Calculated properties

the gas-phase fragmentation [SnF$_{4}$(CO)]⁻ (weakly associated fragments) → [SnF$_{4}$]⁻ + CO was studied in ωB97M-V//ωB97X-D3(BJ) (remark: not checked against measurements), where its dissociation energy D_0 equals 0.12 eV.